Q: What does scalar-relativistic PBE0 give for an isolated pair of neutral Te and Re atoms (lowest electronic state found, spin-unrestricted) (remark: unlike r2SCAN's)?
A: The net number of unpaired spins (0.5 Å apart) is 3, the net number of unpaired spins (1.8 Å apart) is 3 and the net number of unpaired spins (2 Å apart) is 3.

Q: What does HSE06 on r²SCAN geometries give for an O atom (bonded to 4 In; 3.21 Å from the defect) at an O vacancy holding one H (charge -1; as H on metal; the missing O was bonded to 3 In and 1 Zn; nearest metals Zn at 1.8 Å, In at 1.8 Å, In at 2.2 Å, Zn at 2.9 Å and In at 3.2 Å) in a-InZnO (In:Zn = 2:1) (remark: such values missed their lab check; a learned potential made the glass; it may ionize in a larger cell; metals trap two of the electrons, and in HSE06 such forms are almost never as stable as charge +1)?
A: The quadrupole coupling C_Q of ¹⁷O is -2.29 MHz.

Q: What does r²SCAN ΔSCF on HSE06 geometries give for an O atom (bonded to 2 Si at 1.62 to 1.63 Å with an angle of 128°; 5.8 Å into the amorphous SiO2 from the interface) in a stack of SiO2 on Si3N4 (model 2) (remark: atoms' shifts narrowly missed their lab check; one small model of the interface)?
A: The core-level O 1s binding-energy shift (relative to the mean line inside the amorphous SiO2) is -0.14 eV.

Task: estimate the scalar-relativistic r²SCAN result for an isolated pair of neutral Sc and Br atoms (lowest electronic state found, the interaction energy over the bare nuclei's repulsion) (remark: not checked against measurements).
Answer: screening function (2 Å apart) -0.000483 and screening function (2.2 Å apart) -0.000844

Task: estimate the harmonic transition-state theory on RPBE//rev-vdW-DF2 result for the Ir(PF₃)₂* → Ir(PF₃)* + PF₃* step on the Si-terminated IrSi(011) surface, indexed with b < a < c.
Answer: log10 of the forward rate constant in s⁻¹ (200 °C) 1.8, log10 of the forward rate constant in s⁻¹ (300 °C) 3.6, log10 of the forward rate constant in s⁻¹ (400 °C) 5.0 and log10 of the backward rate constant in s⁻¹ (300 °C, per site at unit coverages) 7.2

Q: What does HSE06 give for Zn on Si's site next to interstitial Cu in diamond cubic Si in Fd-3m (in its lowest form at each charge)?
A: The transition level above the valence band top at a hydrostatic volume change of -1.5% (0/-1) is 0.362 eV, the transition level above the valence band top at a hydrostatic volume change of +1.5% (0/-1) is 0.377 eV, the transition level above the valence band top at -2% biaxial strain in the (001) plane in the most favourable orientation (0/-1) is 0.339 eV, the transition level above the valence band top at +2% biaxial strain in the (001) plane in the most favourable orientation (0/-1) is 0.271 eV, the transition level above the valence band top at -1% strain under uniaxial stress along [110] in the most favourable orientation (0/-1) is 0.343 eV and the transition level above the valence band top at +1% strain under uniaxial stress along [110] in the most favourable orientation (0/-1) is 0.352 eV.

Task: estimate the PBEsol result for tetragonal (P42/nmc) ZrO2 with Ge on 6.25% of the cation sites (clamped to the polar phase's (001) plane at -2% biaxial strain, in its own lowest orientation, one quasi-random Zr30Ge2O64 cell) (remark: not checked against measurements).
Answer: shortest edge of the pseudocubic cell 4.932 Å, middle edge of the pseudocubic cell 5.108 Å and longest edge of the pseudocubic cell 5.173 Å

Q: What does ωB97M-V/SMD//B3LYP-D4 give for the intermediate in the aqueous cleavage of the Si-Si bond of SiH2(OH)-SiH2PH2 (a cluster model of phosphorus-doped silicon) by HF (3 further explicit waters, etchant at 1 mol/L, associative path; at this point: adduct)?
A: The Si-Si Wiberg bond order (bond to the leaving group) is 0.92, the intrinsic atomic orbital charge on the central Si is 0.97 e, the intrinsic atomic orbital charge on the leaving Si is 0.30 e and the Si-F Wiberg bond order (new bond) is 0.35.

Task: estimate the PBEsol on r²SCAN+rVV10 geometries result for a shorted SrVO₃(001)/PbTiO₃(001)/SrVO₃(001) MFM stack (tetragonal P4mm ferroelectric, SrO electrode termination) (17 cation layers, TiO₂-terminated, cubic perovskite SrVO₃ strained to match the film, abrupt interfaces, single domain) (remark: not checked against measurements; sensitive to spin; carriers spilled into the film in r2SCAN+rVV10, so barriers and fields reflect a pinned band edge, not the interface).
Answer: out-of-plane electric field in the film (negative if it opposes the polarization) -3.6 MV/cm

Task: estimate the PBEsol + Landauer transport result for the asymmetric 50.1° grain boundary (2 -3 0)/(-2 8 -7) (Σ39) in CsCl-type RhAl (remark: the same calculation in r2SCAN missed its lab check on pure metals' clean boundaries).
Answer: specific resistance 4.16 fΩ m², mean electron reflection probability (incident from the (2 -3 0) grain) 64.6 %, mean electron reflection probability (incident from the (-2 8 -7) grain) 63.8 % and Landauer conductance per area 0.1544 ×10¹⁵ S/m²

Q: What does RPBE + transition-state theory with r²SCAN vibrations give for an isolated Al adatom on cubic L1_2 Al₃Li(111) with mixed Al/Li termination (top atoms rearranged into the most stable geometry found in the bulk-terminated surface cell) (remark: the same calculation in r2SCAN missed its lab check on pure metals' adatoms; its lowest form is Al on Li's site plus Li adatom; this form of the face wouldn't be stable in equilibrium)?
A: The log10 of the defect's own diffusion coefficient in cm²/s at 300 °C (across [10-1]) is -9.6, the log10 of the surface mass-transport diffusivity δD in cm³/s at 100 °C (across [10-1], stoichiometric crystal) is -26.6, the log10 of the surface mass-transport diffusivity δD in cm³/s at 300 °C (across [10-1], stoichiometric crystal) is -20.6 and the log10 of the surface mass-transport diffusivity δD in cm³/s at 400 °C (across [10-1], stoichiometric crystal) is -18.9.

Q: What does PBEsol on HSE06 geometries give for an aluminum–vacancy defect pair (AlHf–VO) in monoclinic HfO₂ (charge +2, spin 1/2, on the O site with 3 Hf at a mean 2.08 Å, about C1 symmetry, nucleus: O with 3 Hf at 2.06 to 2.15 Å, 2.73 Å from the atom with the most spin)?
A: The isotropic ¹⁷O hyperfine coupling a is -5.48 MHz, the axial ¹⁷O hyperfine coupling b (A∥ = a + 2b) is -6.05 MHz, the quadrupole coupling eQVzz/h of ¹⁷O is -1.07 MHz and the net spin on the atom (in its Voronoi cell) is 0.037 electrons.